Simulation summary

GGA-PBE gives BaTaO3 (space group Pm-3m, cubic) (biaxially strained by -1.5% in the (111) plane) an atomic volume of 13.8 Å^3/atom.